[DFT-PBEsol] (100) AgCuZr4 surface [C2/m], film thickness 5.7 Å: vacuum work function = 3.89 eV
[PBE+D3] InSb, thin film exposing the (110) face, thickness ≈ 9 Å, N substituted for the outermost Sb: vacuum work function = 4.53 eV
[r²SCAN+rVV10] HfTiSe2Te2 [Pm], sheet, 2 layers (remark: doubtful): vacuum work function = 5.06 eV
[DFT-PBE] (11-20) AuCuSn2 surface [P-3m1], film thickness 4.2 Å: vacuum work function = 4.52 eV